First-principles data

transition-state theory on ωB97M(2)//PBE0-D3(BJ) run on gas-phase reaction Sb(SiMe3)3 + HF → Sb(SiMe3)2F + SiHMe3 (remark: not checked against measurements; the barrier from the reactants' complex may be much higher) finished: log10(k′/s⁻¹), with k′ the pseudo-first-order rate constant at 100 Pa co-reactant and 200 °C = -18.5, log10(k′/s⁻¹), with k′ the pseudo-first-order rate constant at 100 Pa co-reactant and 300 °C = -14.6, log10(k′/s⁻¹), with k′ the pseudo-first-order rate constant at 100 Pa co-reactant and 400 °C = -11.9
CCSD(T)//ωB97X-D3(BJ) run on gas-phase dissociative electron attachment e⁻ + Al(iPr)Cl → Al(iPr) + Cl⁻ (remark: not checked against measurements) finished: Eth (thermochemical, 0 K) = 0.10 eV
rev-vdW-DF2 run on pristine Cu₂O(111), ordered monolayer of the sulfonic acid C4H10O3S (R-SO3H → RSO3* + H*, R = butyl, H* on a surface anion) (remark: not checked against measurements; a non-stoichiometric surface may be more stable; a small difference, which magnifies errors; at one density or more, not every molecule is bonded to the surface; at one density or more, protons moved, so the layer isn't quite the equation's product; at one density or more, includes a rearrangement of the surface) finished: ΔE_rxn per additional molecule for a coverage change from 3.23 to 4.84 nm⁻² (exothermic if negative) = -0.8 eV
r2SCAN+rVV10 run on single Al adatom on 1L-WSe₂, non-reacted adsorption configuration (remark: this method missed its lab check; the program warned about an electronic state) finished: single-atom adsorption strength relative to the gas-phase atom (higher = more strongly bound) = 1.00 eV
harmonic transition-state theory on rev-vdW-DF2 run on H-elimination step cyclo[C(CH₂CH₃)CH₂CH₂CH₂CH₂]* → cyclo[C(CH₂CH₃)CH₂CH₂CH₂CH]* + H* on an Rh(211) slab (remark: this method missed its lab check on barriers) finished: 200 °C forward rate constant, log10(k/s⁻¹) = 13.0, 300 °C forward rate constant, log10(k/s⁻¹) = 13.1, 400 °C forward rate constant, log10(k/s⁻¹) = 13.1, log10 of the backward rate constant in site⁻¹ s⁻¹ at 300 °C and unit coverages = 6.3
r2SCAN+rVV10 run on unsupported (111) nanosheet comprising 5 cationic layers of orthorhombic Pca21-Hf₀.₅Zr₀.₅O₂, alternating hafnium and zirconium planes, polar direction c, 1 by 2 cell of area 91 Å² in which the positive face gains 3 OH⁻ and the negative face gains 3 H⁺ (remark: not checked against measurements; includes the effect of the field from its faces' net charge) finished: surface excess energy per unit area relative to the parent crystal and gaseous H₂O at 0 K, averaged over both sides = 1.109 J/m2, energy with respect to the bulk monoclinic (P21/c) phase and isolated H₂O at 0 K = 352.9 meV per cation, adsorption energy ΔE_ads of H₂O on the bare slab, normalized per pair of surface charges added (negative if stabilizing) = -2.090 eV
r2SCAN+rVV10 on r2SCAN geometries run on Mn atom dissolved interstitially in amorphous SiO₂, εF = Eg/2, referenced to the VBM (remark: not checked against measurements; a learned potential made the glass) finished: thermodynamically stable charge state = 1 e
RPBE//r2SCAN+rVV10 run on HfF₄(100) surface, reaction Hf* + 4 F* + 4 Sn(acac)2(g) → Hf vacancy + Hf(acac)4(g) + 4 SnF(acac)(g) at a top Hf atom (originally bonded to 6 F), A = 1.52 nm² per surface cell (remark: r2SCAN+rVV10 missed its lab check on which materials etch) finished: net reaction energy per atom removed = 0.43 eV
scalar-relativistic r2SCAN run on isolated Ca⁰–Tl⁰ atom pair, lowest state found, head-on (180° c.m. scattering), c.m. energies (remark: not checked against measurements; lacks spin-orbit coupling, which matters here) finished: apsis of the collision at 1 eV = 2.286 Å, apsis of the collision at 3 eV = 2.083 Å, apsis of the collision at 10 eV = 1.781 Å, apsis of the collision at 30 eV = 1.476 Å, apsis of the collision at 100 eV = 1.150 Å
r2SCAN+rVV10 run on F monomer on Ir(111) (remark: this method missed its lab check on barriers) finished: hopping barrier along the easiest diffusion direction = 0.269 eV
scalar-relativistic r2SCAN run on isolated P⁰–Sc⁰ atom pair, spin treatment: unrestricted, state: lowest found finished: ⟨S**2⟩ at r = 0.15 Å = 2.02, ⟨S**2⟩ at r = 0.2 Å = 2.03, ⟨S**2⟩ at r = 0.25 Å = 2.02, ⟨S**2⟩ at r = 0.3 Å = 2.02, ⟨S**2⟩ at r = 0.35 Å = 2.00, ⟨S**2⟩ at r = 0.4 Å = 2.00
detailed balance with unit sticking on optB88-vdW//rev-vdW-DF2 run on Al(Me-amd)(CH₃)₂ adsorbed on Al/Co-terminated CoAl(110), Me-amd: N,N'-dimethylacetamidinate (remark: the same calculation in rev-vdW-DF2 missed its lab check on binding energies; a bond is so stretched that an adsorbate may be little more than its pieces) finished: log₁₀ of the desorption rate coefficient in s⁻¹ at 200 °C = 0.9, log₁₀ of the desorption rate coefficient in s⁻¹ at 300 °C = 4.3, log₁₀ of the desorption rate coefficient in s⁻¹ at 400 °C = 6.6